DFT results

With PBEsol, we obtain for the neutral Sc vacancy in rhombohedral Al₂ScYN₄ in R3̄m (32-atom simulation cell) an avg. 1NN radial relaxation around the defect (+ outward, − inward) of 0.087 Å and a largest atomic shift in the host crystal of 0.096 Å.
Calculations on the (110) surface plane of rock-salt YN (d_slab = 5.2 Å) with PBE yield a mean nearest-neighbour (NN) spacing of 2.374 Å, a film thickness (nucleus to nucleus) of 3.287 Å and a separation of the closest pair of atoms of 2.359 Å.